Simulation summary

C5H10CdN4O4S2 [P212121], at 2 GPa; r²SCAN+D3(BJ); longest distance from C to its first shell of neighbours 1.325 Å; change in volume -7.599 %
C10H14N4NiO10 [P-1]; rVV10; longest distance from C to its first shell of neighbours 1.506 Å
C10H6Se2 [P-1], +2% biaxial strain in the (001) plane; HSE06+D3; longest distance from C to its first shell of neighbours 1.437 Å
Y2C3N6 [C2/m, no. 12], -2.4% biaxial strain parallel to (001); r2SCAN; longest distance from C to its first shell of neighbours 1.243 Å; strain normal to the (001) plane 0.892 %
C14H4S12 [P-1, no. 2], 2 GPa; r²SCAN+D3(BJ); longest distance from C to its first shell of neighbours 1.353 Å; change in volume -10.22 %
Zr3W3C5 [Cm, no. 8], -1% biaxial strain parallel to (001); r2SCAN; longest distance from C to its first shell of neighbours 2.347 Å; strain normal to the (001) plane 0.674 %
C12H4F4Cl2O2 [P-1], at 1 GPa; r²SCAN+D3(BJ); longest distance from C to its first shell of neighbours 1.387 Å; change in volume -7.092 %
C2Cl4N3P [Cmcm, no. 63]; HSE06+D3; longest distance from C to its first shell of neighbours 1.332 Å
CTe2 [Pbcn], at 1 GPa; r²SCAN+D3(BJ); longest distance from C to its first shell of neighbours 1.903 Å; change in volume -10.28 %
C3H6N2S [P21/c, no. 14], 2 GPa; r²SCAN+D3(BJ); longest distance from C to its first shell of neighbours 1.341 Å; change in volume -9.753 %
C2N2O6S2 [C2/c, no. 15], 1.5 GPa; r²SCAN+D3(BJ); longest distance from C to its first shell of neighbours 1.296 Å; change in volume -7.592 %
C10H10Cl4N2Pt [C2/m], at 6 GPa; r²SCAN+D3(BJ); longest distance from C to its first shell of neighbours 1.455 Å; change in volume -16.08 %